Simulation summary

KHgSbTe₃ (space group Pmn2₁) by r²SCAN => volume 39.1 Å³ per atom
Zn₂Si₅O₁₂ (space group P2₁2₁2₁) by r²SCAN (remark: without LO-TO splitting) => top optical phonon 1231 cm⁻¹